Computed values

Calculations on a substitutional iodine impurity at the tellurium site in ordered MoSSe0.5Te0.5 (P3m1, trigonal) (1 of 4 replaced) with r²SCAN+D3(BJ) yield a substitution energy of 1.0 eV.
With PET-OMat-S (machine-learned potential), we obtain for Fe2CoNiB2 (Fmm2, orthorhombic) a G_Hill of 114.3 GPa, a Young's modulus (Voigt–Reuss–Hill average) of 294.1 GPa, a Poisson's ratio (Voigt–Reuss–Hill average) of 0.286, a polycrystalline longitudinal elastic wave velocity v_l of 6.967 km s⁻¹, a v_t (polycrystal) of 3.815 km s⁻¹ and a Debye temperature from elastic constants of 612.5 K.
With LDA+SOC, we obtain for In2Ga2As2BiSb (Pm, monoclinic) (remark: doubtful: it includes the strain energy of another functional's geometry) a ΔH_mix relative to InGaAsBi (R3m) and InGaAsSb (R3m) of 4.005 meV per atom.
With DFT (PBE), we obtain for the neutral hafnium vacancy in HfN (I4/mmm, tetragonal) (32-atom supercell at +0.75% (001) epitaxial strain) an electronic density of states near the Fermi level (within about 0.4 eV) of 0.297 states/eV per atom.
With DFT (PBE), we obtain for the neutral chlorine vacancy in Rb2WCl6 (Fm-3m, cubic) (36-atom simulation cell) (remark: doubtful) an electronic density of states near the Fermi level (within about 0.4 eV) of 0.860 states/eV per atom.
Calculations on the ordered Cd0.2Zn0.8Se (100) surface (I-4m2, tetragonal) (6.2 Å slab) with DFT-LDA yield an IP of 5.8 eV.
Calculations on a substitutional nitrogen impurity at the carbon site (site 1 of 2) in Si2CGe (P3m1, trigonal) (1 of 8 replaced) with DFT (PBE) (remark: doubtful) yield an electronic density of states near the Fermi level (within about 0.4 eV) of 0.190 states/eV per atom.
With r²SCAN+D3(BJ), we obtain for W2Mo3S3Se7 (Cm) a lattice parameter along the a axis of 12.99 angstrom, a lattice constant b of 3.263 angstrom and a c of 14.71 angstrom.
With r2SCAN meta-GGA, we obtain for Hf9Ta3In10 (C2/m, monoclinic) an electronic density of states near the Fermi level (within about 0.4 eV) of 0.781 states/eV per atom.
Calculations on the TaNbW3 (110) surface (I4mm, tetragonal) (4.6 Å slab) with DFT (PBEsol) yield an electronic density of states near the Fermi level (within about 0.2 eV) of 1.383 states/eV per atom.
Calculations on In6Se3Te2S (Cm, monoclinic) with PBE+D3(BJ) (remark: doubtful: the gap is so narrow that the bands may be inverted) yield a CBM effective mass of 0.07 m_0.
Calculations on Zr substituting for Ti in Ti2HfCN2 (P-3m1) (1 in 8) with r2SCAN meta-GGA yield a lattice parameter along the a axis of 3.136 angstrom, a c of 7.586 angstrom, an average distance from the impurity site to the 6 nearest atoms of 2.260 angstrom and a ΔV_atom/V_atom of 2.332 %.